Compound, Space group, experiment, Functional, Electron effective mass [mₑ]
SiO₂, Cc, "SiO2 (amorphous): electron mass = 0.5 m_e (film, tunnelling effective mass, thermally grown thin oxide, Fowler-Nordheim tunnelling)", vdW-DF-cx, 0.55